Si4AsN3O2 [P1]
functional: TM
remark: doubtful: it includes the strain energy of another functional's geometry
mixing energy relative to Si2N2O and Si2As2O in the Cmc21 structure: 167.9 meV per atom

Si4As3NO2 [P1]
functional: DFT (LDA)
remark: doubtful: the cell and its end members may not have kept one structure
mixing energy relative to Si2N2O and Si2As2O in the Cmc21 structure: 102.8 meV per atom